Pd$_2$Ge$_3$ [P6$_3$/mmc] | PET-OMat-S (machine-learned potential) | ΔE$_f$: -0.27 eV/atom
AlSiSbN4 [R3] | PET-MAD-S 1.6 (machine-learned potential) | ΔE$_f$: -0.35 eV/atom
MgSn$_2$Se$_3$ [Immm] | PET-OMat-S (machine-learned potential) | ΔE$_f$: -0.66 eV/atom
MgSb$_2$ [Cmce] | SevenNet-l3i5 (machine-learned potential) | ΔE$_f$: -0.10 eV/atom